Compound, Space group, Method, Result
CsNiRuCl6, P312, HSE06 hybrid DFT, max. abs. magnetic moment per Ni atom (within atomic spheres) 1.69 Bohr magnetons; max. abs. magnetic moment per Ru atom (within atomic spheres) 0.74 Bohr magnetons
Ca6AlCr3Si6O24, C2/c, HSE06 hybrid DFT, max. abs. magnetic moment per Cr atom (within atomic spheres) 2.47 Bohr magnetons